DFT results

Formula; Space group; Case; Functional; Remark; Result
pristine surface of amorphous InGaZnO4; -; "C atom (bonded to 3 H and C; C-C 1.52 Å) of intact adsorbed AlMe2(OiPr), coverage 0.86 per nm²"; r2SCAN ΔSCF on r2SCAN+rVV10 geometries; "its lab check passed, but had no case like this; one small patch, and a learned potential made the glass"; EB(C 1s) (adsorbate-free surface E_vac = 0, calibrated to one experimental line) 290.02 eV
trisilylamine adsorbed on bare Cu(111); -; coverage 1.14 per nm², intact; rev-vdW-DF2; -; minimum Si-Cu distance between adsorbate Si and surface Cu 2.40 Å
vacant O site near the boundary between non-crystalline Al2O3 and non-crystalline InGa3Zn2O8; -; 2.8 Å into the amorphous InGa3Zn2O8 from interface 2, at a site bonded to 3 Ga + 1 Zn; HSE06; "one site in one model; a lower structure may be missing; this method missed its lab check"; effective correlation energy U_eff at charge state +1 -1.67 eV
HfZrO4; #7; interstitial hydrogen atom next to an oxygen self-interstitial, polar orthorhombic phase, Hf and Zr in alternate (001) planes, charge 0, spin 1/2, about C1 symmetry, nucleus: O with 1 O at 2.05 Å, 2 Zr at 2.10 to 2.16 Å and 1 Hf at 2.20 Å, 2.05 Å from the atom with the most spin; DD-PBE0 on HSE06 geometries; this charge is never the stable one; "isotropic ¹⁷O hyperfine constant A_iso -59.8 MHz; axial component of the ¹⁷O hyperfine tensor, (A∥ − A_iso)/2 -67.3 MHz; electric quadrupole interaction constant eQV_zz/h of O-17 -5.46 MHz; Voronoi spin population of the atom 0.410 electrons"
the reaction IrCp(CO)* → Ir(CO)* + (Cp)* on Si-terminated IrSi(011) (axes b < a < c); -; -; harmonic transition-state theory on optB88-vdW//rev-vdW-DF2; the same calculation in rev-vdW-DF2 missed its lab check on barriers; "log10 of the forward rate constant in s⁻¹ at 200 °C 9.0; log10 of the forward rate constant in s⁻¹ at 300 °C 9.7; log10 of the forward rate constant in s⁻¹ at 400 °C 10.2; 300 °C reverse rate constant per site at unit coverages, log10(k/s⁻¹) 7.0"
zinc-blende InP; #216; substitutional oxygen on the phosphorus site next to an interstitial hydrogen atom, charge +2, atom: P with 4 In at 2.51 to 2.61 Å, 2.9 Å from the defect; HSE06 ΔSCF on r2SCAN geometries; "such values missed their lab check, which had only other elements; one k-point can split like atoms by about 0.3 eV"; ΔEB(P 2p) relative to the perfect crystal 0.64 eV
gas-phase dissociative ionization e⁻ + SiCl3(NEtMe) → SiCl2(NEtMe)⁺ + Cl + 2 e⁻; -; -; B2GP-PLYP-D3(BJ)//ωB97X-D3(BJ); not checked against measurements; 0 K thermochemical threshold energy 11.19 eV
zinc-blende SiGe; #216; germanium–silicon divacancy, an ordered alloy, charge -2, spin 1, about Cs symmetry, nucleus: Ge with 4 Si at 2.40 to 2.43 Å, 4.06 Å from the atom with the most spin, mean of 2 alike; DD-PBE0 on HSE06 geometries; -; Voronoi spin population of the atom 0.031 electrons
gas-phase abstraction reaction of WOF4 with CH3 to give WOF3 and CH3F; -; -; transition-state theory with Eckart tunneling on CCSD(T)//ωB97X-D3(BJ); "not checked against measurements; strong spin-orbit coupling is left out; its basis overbinds saddles with such heavy atoms, so the barrier is probably too low"; "log10 of the bimolecular rate constant in cm³/(molecule·s) at 100 °C (high-pressure limit) -28.6; log10 of the bimolecular rate constant in cm³/(molecule·s) at 200 °C (high-pressure limit) -25.2; log10 of the bimolecular rate constant in cm³/(molecule·s) at 300 °C (high-pressure limit) -22.9; log10 of the bimolecular rate constant in cm³/(molecule·s) at 400 °C (high-pressure limit) -21.3"
PF3 adsorbed on the Co(0001) surface; -; -; RPBE//rev-vdW-DF2; the same calculation in rev-vdW-DF2 missed its lab check on binding energies; "harmonic Gibbs free energy of adsorption at 10 Pa and 200 °C 0.41 eV; harmonic Gibbs free energy of adsorption at 10 Pa and 300 °C 0.66 eV; harmonic Gibbs free energy of adsorption at 10 Pa and 400 °C 0.90 eV"
a-SiO2 surface, OH coverage 4.1 nm⁻²; -; etch step (*O)3Si(OH) + HF(g) → (*O)2SiF(OH) + *OH (HF breaking the Si-O back bond), at a site where one Si atom starts bonded to O at 1.59, O at 1.61, O at 1.64, O at 1.65 Å, 1.45 nm² cell; transition-state theory on HSE06-D3(BJ)//r2SCAN+rVV10; "r2SCAN+rVV10 missed its lab check on barriers; a higher saddle may lie on the way; one patch of a glass that a learned potential made; one site of one small amorphous model; the surface is metastable, as it has a lower form"; "log10 r (r in s⁻¹ per free site) from the gas phase at 1 Torr, 250 °C -5.1; log10 r (r in s⁻¹ per free site) from the gas phase at 1 Torr, 600 °C -2.1; log10 k (k in s⁻¹) at 25 °C, starting from the adsorbed state -11.2; log10 k (k in s⁻¹) at 250 °C, starting from the adsorbed state -1.0; log10 k (k in s⁻¹) at 600 °C, starting from the adsorbed state 4.5"
AlN; #186; Te_N at the (0001) I1 stacking fault, charge +1; r²SCAN; -; "net atomic charge of Te from Bader analysis, site nearest the fault plane -1.60 e; d_min(Te–X) at the site nearest the fault plane, X = any neighboring atom 2.401 Å; net atomic charge of Te from Bader analysis, far from the fault -1.61 e; Te nearest-neighbour distance far from the fault plane 2.398 Å"
amorphous In-Ga-Zn oxide (In:Ga:Zn = 2:1:2); -; "O atom (of those within 4 Å) whose 1s level changes most at an O vacancy holding one H (charge -1; with two electrons trapped on metals)"; r2SCAN ΔSCF; "not checked against measurements; a learned potential made the glass; most sites may ionize in a larger cell; some sites aren't minima in HSE06; some sites include a lasting rearrangement of the glass; most sites are probably less stable than at charge +1"; 1-standard-deviation spread of the O 1s XPS chemical shift over 10 sites 0.55 eV
Au; Fm-3m; Au vacancy; r2SCAN + defect scattering theory; -; residual resistivity increase per at.% of defects, dilute limit 1.94 μΩ cm per at.%
gas-phase dissociation V(O)Me2 → V(O)Me + CH3; -; -; r2SCAN-D4//ωB97X-D3(BJ); not checked against measurements; bond dissociation energy at 0 K 2.57 eV
incorporated water (one molecule, as H2O or two hydroxyls) in amorphous In-Ga-Zn-O with [In]:[Ga]:[Zn] = 2:1:3; -; at a site beside a void where it rests at charge 0 as two hydroxyls, with O bonded to Zn at 1.92 Å, Zn at 2.01 Å, In at 2.25 Å, and O bonded to Zn at 1.92 Å, Zn at 2.06 Å, Zn at 2.20 Å; DD-PBE0; "a learned potential made the glass; not checked against measurements, and a related check on crystals missed; one site in one model"; energy difference ΔE (two hydroxyls minus intact molecule) -0.39 eV